Calculated properties

formula	symmetry	case	method	result
CoPtF6	R-3	-	r²SCAN+U fit to orders, Monte Carlo	Curie temperature by the fit to orders 9 K
hexagonal Mn2RbCl5	P6/mmm	-	r²SCAN+U	density 2.05 g/cm³; energy above competing phases 275 meV/atom
BaY2H6	I4/mmm	-	DFT-r2SCAN	volume 14 Å³ per atom
Hf4Ni3Au	Amm2	temperature: 1600	PET-MAD	mean linear thermal expansion from 300 K to 1600 K in dynamics under a universal potential 10.1 10⁻⁶/K; largest less least expansion among the cell's axes, from 300 K to 1600 K, in dynamics under a universal potential 7.2 10⁻⁶/K